Computed values

Compound	Case	Functional	Remark	Result
N-doped tetragonal (P42/nmc) HfO2 with N on 3.12% of anion sites and charge-compensating O vacancies on 1.56% of O sites	relaxed lattice, Hf32O61N2 simulation cell	r2SCAN+rVV10	the tetragonal cell is distorted, and is tetragonal only on average; the atoms moved further after the cell was relaxed, which leaves some stress	effective coordination number of Hf 6.6; mean bond length of Hf 2.135 Å; effective coordination number of O 3.3; mean bond length of O 2.135 Å; effective coordination number of N 3.9; mean bond length of N 2.141 Å
tetragonal (P42/nmc) HfO2 with N on 9.38% of the anion sites and compensating vacancies on 4.69% of the O sites	stress-free, Hf32O55N6 cell	r2SCAN+rVV10	-	effective coordination number of Hf 6.6; mean bond length of Hf 2.144 Å; effective coordination number of N 3.9; mean bond length of N 2.158 Å; effective coordination number of O 3.5; mean bond length of O 2.144 Å